{"compound": "Sc₅Ir₄Cu", "space_group": "P4/mmm", "method": "r²SCAN", "energy of formation [eV per atom]": -0.96}